formula & space group & system & functional & remark & result \\
\hline
Ba3Sn2O7 & I4/mmm & Ba vacancy, site 4e at 0 0 0.19 & r2SCAN with HSE06 band edges & further charges may be stable & emission FWHM at room temperature for electron capture in charge state -1 0.57 eV \\
Rb2Na3ReO6 & C2/m & Pr on Na's site, site 4h at 0 0.17 0.5 & r2SCAN with HSE06 band edges & further charges may be stable & photoluminescence linewidth at room temperature for recombination of a valence-band hole with the defect in charge state +1 0.65 eV \\